DFT results

[DFT (PBEsol)] AlBiFe2O6 in R3, -3% uniaxial strain along [0001]: ⟨ε_⊥⟩ = 0.795 %